formula	space group	case	functional	result	experiment
Cd3TeSe2	Fdd2, orthorhombic	-	r2SCAN+rVV10	volume 30.3 Å^3/atom	-
SrPbGeO4	P212121	-	HSE	theoretical E_gap 4.82 eV	-
U2RhC2	I4/mmm	-	r²SCAN	maximum on-site magnetic moment 1.18 μ_B; Js 0.41 T; magnitude of the spin polarisation of the Fermi-level density of states 73 %; lowest energy among non-FM spin configurations, referenced to FM 22 meV per magnetic atom	-
Ba-Ag-Ga compound Ba8AgGa2	C2/m, monoclinic	-	r2SCAN+rVV10	density 4.36 g/cm³; formation energy with respect to competing phases 79 meV atom⁻¹; cohesive energy of the solid 2.61 eV per atom; DOS(EF) 0.93 per eV per atom	-
layered perovskite Sr2TiO4	-	-	HSE	birefringence Δn (λ = 193 nm, HSE06 bands) 0.018; real part of the complex refractive index at 193 nm from HSE06 bands 2.17	-
B2 ScZn	Pm-3m, cubic	-	r²SCAN	density 4.96 g/cm³; formation energy with respect to competing phases -56 meV atom⁻¹; cohesive energy of the solid 3.15 eV per atom; DOS(EF) 0.75 per eV per atom	-
TiCrC2 (titanium chromium carbide)	R-3m, rhombohedral	-	GGA-PBEsol	density 5.76 g/cm³; formation energy with respect to competing phases 112 meV atom⁻¹; DOS(EF) 0.45 per eV per atom	-
Li2CdTiO4 (lithium cadmium titanium oxide)	Pmn2_1, orthorhombic	temperature: 300, grain: 20	Boltzmann equation in r2SCAN	r2SCAN BTE lattice thermal conductivity at 300 K, averaged over x, y and z 5.90 W/(m·K); minimum principal component of κph(300 K) from the BTE at the r²SCAN level 3.60 W/(m·K); ratio of largest to smallest principal lattice thermal conductivity at 300 K from the phonon Boltzmann equation at the r²SCAN level 2.33; mean relative spectral width of the phonon modes at 300 K from Boltzmann transport theory at the r²SCAN level 2.06 %; off-diagonal fraction κOD/κL at 300 K (BTE, r2SCAN) 4.66 %; direction-averaged κL (r2SCAN, 300 K, 20 nm grains) 2.37 W/(m·K)	-
HfW2O8 (hafnium tungsten oxide)	C2/m, monoclinic	-	r2SCAN+rVV10	density 7.17 g/cm³; formation energy with respect to competing phases 61 meV atom⁻¹; cohesive energy of the solid 6.89 eV per atom	-
LiLa2OsO6 (lithium lanthanum osmium oxide)	P2_1/c, monoclinic	-	HSE	theoretical smallest direct gap 2.40 eV	-
Y-Ag-Hg compound Y2AgHg	Fm-3m, cubic	-	r²SCAN	net transport spin polarization along the majority-spin direction 0.00 %; smallest principal plasma frequency 4.38 eV; free-carrier plasma frequency along the direction where it is highest 4.38 eV; resistivity–mean free path product 13.7 10⁻¹⁶ Ω m²; best-axis resistivity scaling figure of merit ρ0 × λ 13.7 10⁻¹⁶ Ω m²; (ρλ)_max (worst axis) 13.7 10⁻¹⁶ Ω m²	-
CuCr2O4	I41/amd	-	r2SCANh	E_form -2.02 eV per atom	formation enthalpy -1293.3 kJ/mol (tetragonal, 298 K)